Formula & Symmetry & Functional & Modulus of rigidity [GPa] & Young modulus [GPa] \\
\hline
B$_{4}$Be$_{2}$GeO$_{28}$Si$_{5}$Sr$_{8}$ & P-4, No. 81 & DFT (r2SCAN) & 70 & 178 \\